Task: estimate the PBEsol on r2SCAN+rVV10 geometries result for a free-standing (110) film of 8 cation layers cut from polar orthorhombic (Pca21) ZrO2 (polar axis c, with 1 NH3 taken up on each face per 37 Å² cell) (remark: not checked against measurements; sensitive to the arrangement of H).
Answer: magnitude of the difference between its faces' vacuum levels 0.00 eV

Q: What does LDA on r2SCAN+rVV10 geometries give for a free-standing (010) film of 4 cation layers cut from polar orthorhombic (Pca21) HfO2 (polar axis c, with 2 H2O taken up on each face per 26 Å² cell) (remark: not checked against measurements; sensitive to the arrangement of H)?
A: The magnitude of the difference between its faces' vacuum levels is 0.00 eV.